- Q³ α-cristobalite SiO2(101) surface (4.9 SiOH nm⁻²), loss peak (mostly the O-H stretch of hydrogen-bonded OH bonded to Si; the higher in wavenumber of 2 such) in the infrared difference spectrum (after less before, reacting groups only, field normal to the surface, 20 cm-1 line width) of the step In-O-H* + HfCl4 → In-O-HfCl3* + HCl (earlier: InMe3 binds at O-H and loses Me as CH4, then H2O replaces the grafted group's Me with OH, releasing CH4 (twice)), slab model with a cell area of 1.6 nm²: r²SCAN+rVV10 (remark: not checked against measurements; the product may have lower forms) per-cell reduction in infrared intensity IIR, from peak height as a single-line equivalent 300 km/mol